Calculated properties

Cs2CaMn2Te4 in C2/m
functional: HSE
calculated band gap: 2.84 eV

CoI3 in C2/m
functional: GLLB-SC
calculated band gap: 1.06 eV

TiIn in P4/mmm
functional: HSE03
calculated band gap: 0.00 eV

LiBa4Bi3O12 in Im-3m, constrained to the LiBa4Ta3O12 lattice
functional: evGW@r2SCAN
calculated band gap: 2.87 eV

lead carbonate in Pmmn, at 2 GPa
functional: r2SCAN+rVV10
calculated band gap: 3.74 eV
experiment: PbCO3 (Pnma) at ambient pressure: band gap 4.4 eV

Sr2NiO3I in P4/nmm
functional: HSE
calculated band gap: 0.00 eV

Gd2InO2 in I4/mmm
functional: HSE
calculated band gap: 0.00 eV

La2Ni4ZnGa3 in P-4m2, -2.4% uniaxial strain along [110]
functional: r²SCAN
calculated band gap: 0.00 eV

Rb2SnBr2I2 in I4/mmm, constrained to the Rb2GeBr2I2 lattice
functional: HSEsol
calculated band gap: 0.91 eV

Hf3Ru4Zn in R-3m, ε_biax = +3% in the (0001) plane, all other strains zero
functional: r²SCAN
calculated band gap: 0.00 eV

LiGeN in Pnma
functional: GGA-PBEsol
calculated band gap: 2.20 eV

magnesium aluminum oxide spinel in Fd-3m, -0.75% axial strain in the [111] direction
functional: DFT-LDA
calculated band gap: 5.32 eV

titania in I4_1/a, constrained to the NbO2 lattice
functional: optPBE-vdW
calculated band gap: 2.25 eV
experiment: unstrained TiO2 (phase not stated): band gap 3.2 eV (bulk)

K2CdGeSe3S in P2
functional: HSE
calculated band gap: 3.03 eV

ZnY2SiN4 in I-42m, constrained to the ZnY2GeN4 lattice
functional: HSE
calculated band gap: 1.81 eV

CdHgZn2Te4 in Pm, +1.2% biaxial strain in the (001) plane
functional: r2SCANh
calculated band gap: 1.20 eV